According to rev-vdW-DF2, a free-standing 2D crystal of CdI2-type platinum diselenide (2-layer-thick film) has an electron affinity of 4.8 eV.